{"compound": "tetragonal Ag1 Ga3 Sr1", "space_group": "I4mm, tetragonal", "method": "GGA-PBEsol", "mean atomic volume [Å³ per atom]": 21}
{"compound": "orthorhombic B1 Ga1 In2 P4", "space_group": "Pmm2, orthorhombic", "method": "PET-OMAD-S (machine-learned potential)", "mean atomic volume [Å³ per atom]": 20}
{"compound": "orthorhombic Ag2 S3", "space_group": "Fdd2, orthorhombic", "method": "HSE", "remark": "doubtful: it relaxed to a cell whose proportions differ from the given one's by over 8%", "E_f [eV/atom]": 0.0}
{"compound": "orthorhombic H2 In1 K1", "space_group": "Cmcm, orthorhombic", "method": "GGA-PBEsol", "remark": "doubtful: two programs disagree under PBEsol", "mean atomic volume [Å³ per atom]": 21}
{"compound": "TiPtGe", "space_group": "P-62m", "method": "GGA-PBEsol", "C33 [GPa]": 244.2, "C44 [GPa]": 85.90, "polycrystalline Poisson's ratio ν (Hill average)": 0.356, "v_L (polycrystal) [km/s]": 4.871, "polycrystalline shear wave velocity [km/s]": 2.305, "Debye temperature from elastic constants [K]": 310.3}
{"compound": "AgAl4", "space_group": "R-3m", "system": "+1% uniaxial strain along [11-20]", "method": "r²SCAN", "mean atomic volume [Å³ per atom]": 16}
{"compound": "tetragonal Ag2 Au1 Cu1 Sb2", "space_group": "P-4m2, tetragonal", "method": "GGA-PBEsol", "N(E) within ~0.4 eV of E_F [states/eV per atom]": 0.292, "highest zone-center phonon frequency of the computed cell [cm^-1]": 162.0, "mixing energy relative to AgCuSb and AgAuSb in the P4/nmm structure [meV per atom]": 8.249}
{"compound": "monoclinic Ga2 In2 S2 Se1 Te1", "space_group": "Pm, monoclinic", "method": "PET-MAD-S 1.6 (machine-learned potential)", "remark": "doubtful: it relaxed to a cell whose proportions differ from the given one's by over 8%", "polycrystalline shear wave velocity [km/s]": 1.862, "Debye temperature from elastic constants [K]": 204.4}